First-principles data

1. orthorhombic silicon disulfide, (010) in-plane biaxial strain of -3%: HSE06+D3 computed smallest direct gap 4.492 eV, median of the energy distribution of optical transitions 8.868 eV, total energy per atom referenced to zero strain 10.45 meV/atom, average in-plane normal stress (+ tensile, − compressive) -2.121 GPa
2. Sn₅Pb₂Si₃ [No. 44]: r²SCAN mean atomic volume 31 Å³/atom
3. FeAu₈ [No. 139]: OFR2 DOS within ~0.2 eV of EF 0.533 states/eV per atom, electron spin polarization in an energy window around EF -49.71 %, highest spin moment of any atom 3.104 μB
4. Sb₂S₂Te [No. 139]: HSE06 computed bandgap 0.0 eV